- MgInPt<sub>2</sub>Zn<sub>2</sub> [Imm2]: DFT-r2SCAN (remark: doubtful: it includes the strain energy of another functional's geometry) E<sub>mix</sub> (ref. MgPtZn and InPtZn, both Imma) -39.47 meV/atom